First-principles data

| crystal | symmetry | functional | atomic volume [Å^3/atom] |
|---|---|---|---|
| rubidium lanthanum cobalt chloride (RbLaCo2Cl8) | No. 148 | r2SCAN+U+rVV10 | 27.5 |
| ruthenium gallium germanide (Ru4Ga3Ge) | No. 47 | r2SCAN | 13.5 |
| intermetallic Ca2Ag3Al | No. 69 | r2SCAN | 23.2 |
| intermetallic Hf2TaAg | No. 123 | r2SCAN | 19.9 |